Within HSE06 ΔSCF on r²SCAN+rVV10 geometries, a surface Si atom (bonded to 3 Si, and to B of the adsorbate; 0.3 Å below the adsorbate-free surface's top heavy atom) beside reacted BF3 (split into BF2 (on Si) and F (on Si)) on clean Si(100)-p(2×2) with buckled dimers (surface concentration Γ = 0.85 nm⁻²) (remark: its lab check passed, but had no case like this; other products may be lower) is found to have an E_B(Si 2p3/2) (adsorbate-free surface E_vac = 0, calibrated to one experimental line) of 104.21 eV and a Si 2p3/2 core-level shift with respect to the substrate line of -0.08 eV.

Within HSE06 ΔSCF on r²SCAN+rVV10 geometries, a surface Si atom (bonded to 3 O, and to O of the adsorbate; 3.1 Å below the adsorbate-free surface's top heavy atom) beside reacted MeCHO (inserted into a surface Si-O bond) on dried amorphous SiO2, with strained, exposed Si and 1.4 free OH per nm² (coverage 0.69 per nm²) (remark: its lab check passed, but had no case like this; one small patch, and a learned potential made the glass; the surface is metastable, as it has a lower form; other products may be lower) is found to have an E_B(Si 2p3/2) (adsorbate-free surface E_vac = 0, calibrated to one experimental line) of 108.74 eV and a Si 2p3/2 core-level shift with respect to the substrate line of -0.11 eV.